Computed values

When an H atom (of a hydroxyl; nearest O at 0.969 and 2.32 Å; its O has Zn at 1.99 Å (which has 4 O), In at 2.26 Å (6 O), In at 2.47 Å (4 O)) at interstitial H (charge -1; as a hydroxyl; nearest metals Zn at 2.2 Å, In at 2.5 Å, In at 2.6 Å, Ga at 2.7 Å and Zn at 2.7 Å) in amorphous In-Ga-Zn oxide (In:Ga:Zn = 2:2:1) is calculated with r2SCAN (remark: such values missed their lab check, which had only other elements; a learned potential made the glass; metals trap two of the electrons, and in HSE06 such forms are almost never as stable as charge +1; includes a lasting rearrangement of the glass), the quadrupole coupling C_Q of ²H is 0.292 MHz and the field-gradient asymmetry η is 0.04.
When a Cl atom (in Cl3Hf; bonded to Hf, and to Hf of the surface; one of 2 alike) of the adsorbed product of the step HfCl4 → HfCl3* + Cl* on bare m-HfO₂(1̄11) surface (θ = 0.76 nm⁻²) is calculated with PBEsol ΔSCF on r2SCAN+rVV10 geometries (remark: not checked against measurements; the product may have lower forms), the core-level Cl 2p3/2 binding-energy shift (relative to Cl bonded to Hf in gaseous HfCl4) is -2.17 eV.
We ran LAK on r2SCAN geometries on an In atom (bonded to 6 O at 2.08 to 2.29 Å) in amorphous In-Ga-Zn-O (In:Ga:Zn = 4:2:3) (quenched sample no. 5, free of defects) (remark: such values missed their lab check, which had only other elements; a learned potential made the glass) and found that its quadrupole coupling C_Q of ¹¹⁵In is -256 MHz.
We ran ωB97M-V//r2SCAN+rVV10 on the reaction Ru(chd)(CO)2* + H2 → Ru(chd)(CO)(H2)* + CO (with the co-reactant's H-H bond parted) on amorphous Si3N4 with 4.3 NH2 and 4.3 NH per nm², carrying the product of Ru(chd)(CO)3 → Ru(chd)(CO)2* + CO (surface cell area 1.16 nm²) (remark: not checked against measurements; a lower path may exist; its edge-sharing tetrahedra may be unusually reactive; one patch of a glass that a learned potential made; the slab has a lower form) and found that its activation barrier (from the adsorbed state) is 1.74 eV and its transition-state energy (relative to the separated reactants) is 1.51 eV.
We ran r2SCAN on polar orthorhombic (Pca21) Hf0.5Zr0.5O2 with Er on 12.5% of the cation sites and compensating vacancies on 3.12% of the O sites (stress-free, one quasi-random Hf14Zr14Er4O62 cell, single domain, axis 1 the long one and 3 along the polarization as counted from fluorite) (remark: not checked against measurements; functionals disagree widely) and found that its piezoelectric constant d33 is -0.6 pm/V and its piezoelectric constant d33,f of a clamped film (along c) is -1.23 pm/V.
We ran LAK on r2SCAN geometries on an H atom (neighbours Ga at 1.56 Å (which has 3 O), Ga at 2.04 Å (3 O); nearest O at 2.55 and 2.56 Å) at an O vacancy holding one H (charge -1; as H on metal; the missing O was bonded to 3 Ga; nearest metals Ga at 1.5 Å, Ga at 1.7 Å, Ga at 2.2 Å, Ga at 2.9 Å and Ga at 3.4 Å) in Ga₂O₃ in the amorphous state (remark: such values missed their lab check, which had only other elements; a learned potential made the glass; metals trap two of the electrons, and in HSE06 such forms are almost never as stable as charge +1; includes a lasting rearrangement of the glass) and found that its quadrupole coupling C_Q of ²H is 0.083 MHz and its field-gradient asymmetry η is 0.16.
We ran r2SCAN+rVV10 on CF₄ on clean Cu(111) (adsorbed as the whole molecule, 1.14 per square nanometre) and found that its deformation energy of the surface is 0.00 eV, its deformation energy of the adsorbate is 0.00 eV, its interaction energy of the deformed adsorbate and surface is -0.21 eV, its nonlocal dispersion term of the adsorption energy is -0.17 eV, its zero-point energy change on adsorption is 0.01 eV and its highest harmonic wavenumber of the adsorbate is 1244 cm-1.
When the splitting of the Ge-H bond of the SiGe model compound GeH(SiH₃)(OH)-H by the F⁻ anion in water (3 added explicit waters, c(etchant) = 1 mol/L, along the associative path) is calculated with ωB97M-V/SMD//B3LYP-D4 (remark: this method missed its lab check), the Gibbs energy of the reactant complex relative to the separated reactants (25 °C) is 27.0 kJ/mol, the Gibbs energy of the first intermediate relative to the separated reactants (adduct, 25 °C) is 43.4 kJ/mol, the Gibbs energy of the second intermediate relative to the separated reactants (with the bond broken and a new group on the center, 25 °C) is 141.8 kJ/mol, the Gibbs energy of the third transition state relative to the separated reactants (H transfer, 25 °C) is 142.7 kJ/mol and the Gibbs energy of the product complex relative to the separated reactants (25 °C) is 26.2 kJ/mol.